Formula; Symmetry; System; Theory; Remark; Formation energy [eV/atom]; experiment
Sn₂HfGeN₄; No. 8; -; LDA+SOC; doubtful: it includes the strain energy of another functional's geometry; -0.59; -
Au₂BiS₃; No. 14; -; PET-OMat-S (machine-learned potential); -; -0.18; -
ordered Ge₀.₅Si₂Sn₀.₅C₂; No. 156; -; LDA; doubtful: it includes the strain energy of another functional's geometry; -0.01; -
ordered In₂S₁.₅Se₁.₅; No. 155; -; PET-MAD-S 1.6 (machine-learned potential); -; -0.69; -
Ba₂MnV₂O₉; No. 4; -; PBE+U; -; -2.68; -
CdMgSSe; Pmm2; -; LDA; doubtful: it includes the strain energy of another functional's geometry; -0.98; -
Nb2TaGeO8; Pmm2; -; PBE; doubtful: it includes the strain energy of another functional's geometry; -2.18; -
Ni2CoSn; F-43m; -; PBE; not the ground state; -0.02; -
Rb₃Lu₂P₃; No. 166; -; WC; doubtful: it includes the strain energy of another functional's geometry; -0.43; -
W₃ReS₄Se₄; No. 156; -; rev-vdW-DF2; -; -0.63; -
VCrB7C; Pm; -; LDA; doubtful: it includes the strain energy of another functional's geometry; -0.24; -
Pb3HfTi2Se9; Cmmm; -; rSCAN; doubtful: it includes the strain energy of another functional's geometry; -0.82; -
Ba₃GeS₄; No. 221; -; optB88-vdW; -; -1.79; -
B1 scandium mononitride; -; -; PW91; -; -1.97; formation enthalpy = -68 kcal/mol (298 K)
SmLa; No. 123; -; PBEsol; -; 0.03; -
In2YAlN4; P3m1; -; SevenNet-0 (machine-learned potential); -; -0.58; -
BaPd₂Bi₂; No. 123; -; vdW-DF-C09; -; -0.49; -
ordered Cs₀.₅Rb₀.₅Cl₀.₇₅Br₀.₂₅; No. 99; -; PBE+D4; -; -2.03; -
Ga₄Al₂SbAs₅; No. 156; -; MACE-MPA-0 (machine-learned potential); -; -0.35; -
ordered Cs₀.₅Rb₀.₅Br; No. 166; -; PBE; -; -1.85; -
Pd₅NiSi₃; No. 38; -; LDA; doubtful: it includes the strain energy of another functional's geometry; -0.68; -
PdPtS₂; No. 25; -; RPBE; doubtful: it includes the strain energy of another functional's geometry; -0.30; -
Y₂GaN₃; No. 139; -; PBE; -; -1.07; -
Li3Ge2; P4/mbm; -; optB88-vdW; doubtful: it includes the strain energy of another functional's geometry; -0.31; -
ordered Sb₀.₅As₁.₅Ga; No. 156; -; PBEsol; -; -0.02; -
Ge₂CO₆; No. 21; -; r²SCAN+D3(BJ)-ATM; -; -1.36; -
La₂TiMoN₄; No. 187; -; PET-MAD-S 1.6 (machine-learned potential); -; -1.17; -
MoZrS₄; -; free-standing 2D crystal; revPBE; doubtful: it includes the strain energy of another functional's geometry; -0.93; -
CdSnPSb; No. 160; -; r²SCAN+D3(BJ); doubtful: it includes the strain energy of another functional's geometry; -0.08; -
Mg₂Sn₂GeO₈; No. 12; -; PBE; -; -1.87; -
Ba2SnPbO6; P4/mmm; -; r2SCAN; doubtful: it includes the strain energy of another functional's geometry; -2.21; -
TaCoW₂; No. 216; -; PBEsol; not the ground state; 0.08; -